Simulation summary

* FrCaBr₃ (space group Pm3̄m, no. 221): HSEsol calculated band gap 5.36 eV
* LiTlO₂ (space group Pmc2₁, no. 26): r²SCANh calculated band gap 1.57 eV
* RaBaBr₄ (space group P4/mmm, no. 123): an optimally tuned hybrid with spin-orbit coupling calculated band gap 7.34 eV
* ordered LiAlSe₀.₅S₁.₅ (space group Pc, no. 7): DD-r²SCANH with spin-orbit coupling calculated band gap 5.97 eV
* KSc2InTe4 (space group P2/m): HSEsol calculated band gap 0.63 eV
* CsVCl₆ (space group R3̄m, no. 166): HSE06 calculated band gap 1.61 eV
* NaCuO (space group P4/mmm): HSE06 calculated band gap 2.02 eV
* RbInS₂ (space group I4/mcm, no. 140): r²SCAN+rVV10 calculated band gap 2.70 eV